Calculated properties

r²SCAN predicts that ZnAuYLa (P4mm, No. 99) has an Au 5d electron count per atom (filled states) of 9.6, a barycentre of the filled part of the Au 5d band referenced to the Fermi energy of -5.02 eV, a Zn 3d electron count per atom (filled states) of 9.9 and a barycentre of the filled part of the Zn 3d band referenced to the Fermi energy of -7.23 eV.

r2SCAN+rVV10 gives TiP$_{2}$Se$_{6}$ (Fdd2, No. 43) a Ti 3d electron count per atom (filled states) of 2.6, a Ti 3d-band center vs. VBM (occupied states) of -2.17 eV, a P 3p electron count per atom (filled states) of 3.0, a Se 4p electron count per atom (filled states) of 4.4 and a Se 4p-band center vs. VBM (occupied states) of -2.22 eV.

r²SCAN gives Al$_{2}$GaPd$_{6}$ (P4$_{2}$/mnm, No. 136) an Al 3p electron count per atom (filled states) of 2.0 and a barycentre of the filled part of the Al 3p band referenced to the Fermi energy of -3.90 eV.

r2SCAN+U gives PuNaO$_{3}$ (Pnma, No. 62) a Pu 6d electron count per atom (filled states) of 1.5, a Pu 6d-band center vs. VBM (occupied states) of -3.65 eV, a Pu 5f electron count per atom (filled states) of 4.6, a Pu 5f-band center vs. VBM (occupied states) of -2.07 eV, an O 2p electron count per atom (filled states) of 4.7 and an O 2p-band center vs. VBM (occupied states) of -2.67 eV.